Calculated properties

## Bi2NiO5 (C2/c)
r2SCAN+U+rVV10 results
volume: 14.1 Å³/atom

## Nb2NiN4 (C2/m)
r2SCAN meta-GGA results
volume: 13.1 Å³/atom

## Ga3ZnCo3 (Pmc21)
r2SCAN meta-GGA results
net magnetic moment: 0.00 μB/atom

## Cu3Zn2O5 (I4/mmm)
r2SCAN meta-GGA results
volume: 9.9 Å³/atom

## Sn2ZnCa (Cmcm)
r2SCAN meta-GGA results
calculated band gap: 0.00 eV

## Zr2VO5 (Cc)
r2SCAN+U results
calculated least direct gap: 1.68 eV

## ScZn3AgSe5 (P3m1)
r2SCAN+rVV10 results
density: 5.56 g/cm³
energy above competing phases: 28 meV/atom
cohesive energy: 3.58 eV/atom

## MoFe3O6 (P-1)
r2SCAN+U results
volume: 10.6 Å³/atom